{"compound": "Al with Tc in solid solution (700 K)", "method": "DFT (r2SCAN)", "solute-induced volume change ΔV per solute atom [Å³]": -6.05}